GW (G0W0 from PBEsol) gives a sheet of ordered MoSe0.5S1.5 (Pm, #6) (3 layers) a calculated direct gap Eg,dir of 1.670 eV. r2SCAN gives Cd substituting for Ga in MgPd2Ga (P4/mmm) (1 in 8) a substitutional energy of 0.32 eV. GW (G0W0 from r2SCAN) gives As1 Ga3 P2 (R3, #146) a calculated largest spacing between adjacent energy levels near the Fermi level of 1.963 eV and a calculated energy of the lowest unoccupied state relative to the highest occupied state of 1.963 eV. LDA gives Co1 Cu1 Ni1(110) (P4mm, #99) (6.9 Å film) a density of states N(E) averaged over approximately EF ± 0.2 eV of 1.330 states/eV per atom, a spin polarisation near the Fermi level of -73.39 % and a maximum local spin moment of 1.839 μB. PBEsol predicts that a (100) film of Hf2 In5 (about 10 Å thick) has a density of states N(E) averaged over approximately EF ± 0.2 eV of 0.733 states/eV per atom. LDA gives a neutral cobalt-on-gallium antisite (Co_{Ga}) in Co1 Ga1 V2 (P4/mmm, #123) (32-atom cell) a density of states N(E) averaged over approximately EF ± 0.4 eV of 1.106 states/eV per atom. PBEsol predicts that ReAgF6 (R-3) has an a-axis length of 5.392 Å and a length of lattice vector c of 15.22 Å. vdW-DF-cx gives the (001) surface of LuNiAl2 (Cmcm) (16.9 Å film) a density of states N(E) averaged over approximately EF ± 0.2 eV of 0.559 states/eV per atom.